DFT results

| compound | symmetry | system | functional | remark | mean radial shift ⟨Δr⟩ of the defect's first neighbours (negative if inward) [Å] | largest atomic shift in the host crystal [Å] |
|---|---|---|---|---|---|---|
| MoCu2Al6 | P-3m1 | neutral molybdenum on the aluminum site (4-fold site), 36-atom simulation cell | r²SCAN | doubtful: the cell's symmetry or starting geometry may have kept it from a lower structure | 0.058 | 0.476 |
| Mg3In2SnO8 | Cm | neutral vacancy on the magnesium sublattice (site 1 of 3), 28-atom simulation cell | HSE | - | 0.158 | 0.236 |